First-principles data

Formula; Symmetry; System; Functional; Remark; Result; measured
TiMo2; Fmmm; -; PBE; -; "electronic DOS in a window of about ±0.2 eV centered on the Fermi energy 1.032 states/eV per atom; average vF 4.675 10⁵ m/s"; -
InGaSbBi; R3m, No. 160; point defect v_In⁰, 28-atom cell, chemical potentials of the pure elements; PBEsol; -; formation energy 0.84 eV; -
Sn₂Si₃C₅; P3m1, No. 156; -; PBE; -; harmonic mean of the directional hole effective masses 0.515 m₀; -
rutile VO₂(100) slab; -; 6.8-Å-thick slab; PBE; -; work function Φ 5.68 eV; VO2 (P21/c): work function = 4.81 eV
PdTeSe; C2/m; -; PET-OMat-S (machine-learned potential); -; V/N 22.9 Å^3/atom; -
AgCuAl2; R3m; Au substituting for Cu, 11.1% Au; PBE; -; "unit cell dimension a 2.894 Å; cell length c 25.99 Å; mean dopant–neighbour distance over the 12 closest atoms 2.842 Å; ΔV_atom/V_atom 1.003 %"; -
BiSb₃Se₂Te₄; Cm, No. 8; point defect v_Te⁰ (site 3 of 4), 30 atoms/cell; PBE+D3(BJ); -; "average outward movement of the atoms coordinating the defect site -0.140 Å; displacement d_max of the most displaced host atom 0.150 Å"; -
HfSeTe; P3m1, No. 156; 2D sheet, thickness 1 layer; MACE-MPA-0 (machine-learned potential); doubtful: it includes the strain energy of another functional's geometry; E_f -1.10 eV/atom; -
Ga₄PAs₂Sb; P4̄2m, No. 111; -; PBE; -; "Voigt–Reuss–Hill shear modulus 37.87 GPa; VRH Young's modulus 93.39 GPa; C11 94.96 GPa; C12 40.08 GPa; C13 40.14 GPa; C33 94.05 GPa"; -
Rb₂ClI; P4/mmm, No. 123; -; r²SCAN; doubtful; harmonic mean of the directional hole effective masses 0.975 m₀; -
Y₂ScGaN₄(010) slab; Cm, No. 8; 6.5-Å-thick slab; r²SCAN; -; CBM depth below vacuum 1.78 eV; -
beta-SiC(110) slab; -; 6.2 Å thick hydrogen-passivated film; optB88-vdW; -; VBM depth below vacuum 5.44 eV; -
In₂PO₅; P1̄, No. 2; -; r²SCAN; -; E_f -2.14 eV/atom; -
Ag₃AsO₄; P4̄3n, No. 218; point defect P_As, 1 out of 4; PBE; doubtful; substitution energy E_sub -3.56 eV; -
Hf₃Ru₃As₂P; P3, No. 143; point defect Si_As (next to 3 Hf and 6 Ru), 1 out of 6; PBE; doubtful: it includes the strain energy of another functional's geometry; substitution energy E_sub -0.89 eV; -
WMoTe₄; C2/m, No. 12; -; LDA; doubtful; effective mass of electrons 0.47 m₀; -